## amorphous form of InGaZnO₄, O atom (bonded to 1 In, 1 Ga and 2 Zn; 3.43 Å from the defect) at an O vacancy holding one H (charge -1; as H on metal; the missing O was bonded to 2 In and 1 Zn; nearest metals In at 1.8 Å, In at 1.9 Å, Zn at 2.2 Å, Ga at 2.8 Å and Ga at 3.0 Å)
DFT (r2SCAN) results
remark: such values missed their lab check; a learned potential made the glass; the structure isn't a minimum in HSE06; it may ionize in a larger cell; metals trap two of the electrons, and in HSE06 such forms are almost never as stable as charge +1
oxygen-17 quadrupolar coupling C_Q: -1.92 MHz
EFG tensor asymmetry: 0.88

## amorphous form of In₂O₃, O atom (bonded to 4 In; 3.27 Å from the defect) at an O vacancy (charge 0; the missing O was bonded to 4 In; nearest metals In at 1.9 Å, In at 2.1 Å, In at 2.3 Å, In at 2.8 Å and In at 3.9 Å)
LAK on r2SCAN geometries results
remark: such values missed their lab check; a learned potential made the glass; the structure isn't a minimum in HSE06; it may ionize in a larger cell
oxygen-17 quadrupolar coupling C_Q: -2.29 MHz

## amorphous phase of In-Ga-Zn-O with 3:2:1 cation stoichiometry, O atom (bonded to 2 In and 2 Zn at 1.91 to 2.28 Å), pristine, quenched model 5
DFT (r2SCAN) results
remark: such values missed their lab check; a learned potential made the glass
oxygen-17 quadrupolar coupling C_Q: 2.95 MHz
EFG tensor asymmetry: 0.73

## Ga-Zn-O in the amorphous phase (Ga:Zn at. ratio 1:1), O atom (bonded to 2 Ga and 1 Zn; 3.77 Å from the defect) at an O vacancy holding two H (charge +2; as one H on metal and a hydroxyl; the missing O was bonded to 2 Ga and 1 Zn; nearest metals Ga at 1.5 Å, Zn at 2.4 Å, Ga at 2.5 Å, Zn at 3.1 Å and Zn at 3.3 Å)
LAK on r2SCAN geometries results
remark: such values missed their lab check; a learned potential made the glass
oxygen-17 quadrupolar coupling C_Q: 4.44 MHz

## amorphous Ga-Zn oxide (Ga:Zn = 1:5), O atom (bonded to 1 Ga and 3 Zn at 1.92 to 2.13 Å), defect-free, quenched sample 5
DFT (r2SCAN) results
remark: such values missed their lab check; a learned potential made the glass; the sign means little, as η is near 1
oxygen-17 quadrupolar coupling C_Q: -3.91 MHz
EFG tensor asymmetry: 0.93

## amorphous Ga-Zn oxide (Ga:Zn = 5:1), O atom (bonded to 2 Ga and 1 Zn; 3.57 Å from the defect) at interstitial H (charge -1; as a hydroxyl; nearest metals Ga at 2.3 Å, Ga at 2.4 Å, Ga at 2.4 Å, Zn at 2.7 Å and Ga at 3.1 Å)
LAK on r2SCAN geometries results
remark: such values missed their lab check; a learned potential made the glass; metals trap two of the electrons; includes a lasting rearrangement of the glass
oxygen-17 quadrupolar coupling C_Q: 5.81 MHz

## amorphous In-Ga oxide (In:Ga = 3:1), O atom (bonded to 2 In and 1 Ga; to 4 In without the defect; 2.30 Å from the defect) at an O vacancy with one H 2.3 Å away (charge -1; as H on metal; the missing O was bonded to 4 In; the metals nearest to the vacant site are Ga at 1.6 Å, In at 2.2 Å, In at 2.3 Å, In at 2.6 Å and In at 3.7 Å)
DFT (r2SCAN) results
remark: such values missed their lab check; a learned potential made the glass; it may ionize in a larger cell; metals trap two of the electrons, and in HSE06 such forms are almost never as stable as charge +1
oxygen-17 quadrupolar coupling C_Q: 3.06 MHz
EFG tensor asymmetry: 0.29

## In-Ga-O in the amorphous phase (In:Ga at. ratio 1:2), O atom (bonded to 1 In and 2 Ga; 2.38 Å from the defect) at an O vacancy (charge 0; the missing O was bonded to 3 Ga; nearest metals Ga at 1.5 Å, In at 2.2 Å, Ga at 2.8 Å, Ga at 2.9 Å and Ga at 3.4 Å)
LAK on r2SCAN geometries results
remark: such values missed their lab check; a learned potential made the glass
oxygen-17 quadrupolar coupling C_Q: 4.67 MHz

## amorphous phase of In-Ga-Zn-O with 1:3:6 cation stoichiometry, O atom (of a hydroxyl; neighbours Zn at 1.99 Å (which has 4 O), Zn at 2.01 Å (4 O), Zn at 2.04 Å (4 O); H at 0.971 Å; 0.97 Å from the defect) at interstitial H (charge +1; as a hydroxyl; nearest metals Zn at 2.5 Å, Zn at 2.5 Å, Zn at 2.6 Å, Ga at 3.1 Å and In at 3.6 Å)
DFT (r2SCAN) results
remark: such values missed their lab check; a learned potential made the glass; includes a lasting rearrangement of the glass
oxygen-17 quadrupolar coupling C_Q: -6.46 MHz
EFG tensor asymmetry: 0.32

## amorphous phase of In-Ga-Zn-O with 2:1:3 cation stoichiometry, O atom (neighbours Ga at 1.91 Å (which has 4 O), Zn at 1.96 Å (4 O), Zn at 2.04 Å (4 O), Zn at 2.07 Å (4 O); 2.21 Å from the defect) at an O vacancy (charge +2; the missing O was bonded to 2 Ga and 2 Zn; nearest metals Ga at 2.1 Å, Zn at 2.2 Å, Zn at 2.4 Å, Ga at 2.4 Å and Zn at 3.2 Å)
HSE06 on r2SCAN geometries results
remark: such values missed their lab check; a learned potential made the glass; the sign means little, as η is near 1
oxygen-17 quadrupolar coupling C_Q: -2.44 MHz
EFG tensor asymmetry: 0.96

## amorphous phase of In-Ga-Zn-O with 1:2:1 cation stoichiometry, O atom (bonded to 1 In and 2 Ga; 2.84 Å from the defect) at an O vacancy holding two H (charge 0; as two H on metals; the missing O was bonded to 1 In, 1 Ga and 1 Zn; nearest metals Zn at 1.8 Å, Ga at 2.1 Å, In at 2.6 Å, Ga at 3.1 Å and Ga at 3.2 Å)
LAK on r2SCAN geometries results
remark: such values missed their lab check; a learned potential made the glass
oxygen-17 quadrupolar coupling C_Q: 5.11 MHz

## In-Zn-O in the amorphous phase (In:Zn at. ratio 1:2), O atom (bonded to 4 Zn; 3.10 Å from the defect) at interstitial H (charge +1; as a hydroxyl; nearest metals Zn at 2.4 Å, Zn at 2.5 Å, Zn at 2.6 Å, Zn at 2.7 Å and In at 2.7 Å)
LAK on r2SCAN geometries results
remark: such values missed their lab check; a learned potential made the glass
oxygen-17 quadrupolar coupling C_Q: 0.92 MHz